Computed values

1. Cd12V (No. 204): AM05 calculated bandgap 0.0 eV